First-principles data

beta-silicon nitride, B dopant on a Si site adjacent to a B dopant on a Si site (B$_{\mathrm{Si}}$–B$_{\mathrm{Si}}$), charge -1, spin 1/2, about Cs symmetry, nucleus: N with 1 B at 1.60 Å and 2 Si at 1.73 Å, 2.7 Å from the atom with the most spin, mean of 2 alike by r2SCAN on HSE06 geometries (remark: in a test radical the isotropic part was over 25% off the all-electron value) -> isotropic part of the nitrogen-14 hyperfine tensor 3.10 MHz, ¹⁴N dipolar HFCC A$_{dip}$ (A∥ = A$_{iso}$ + 2A_dip) 1.11 MHz